Calculations on the Ti_Hf–O_i pair in baddeleyite-type HfO2 (q = 0, 3-coordinate O site, point group C1) with RPBE at r2SCAN's lattice yield an O–O bond length at the defect of 1.494 Å.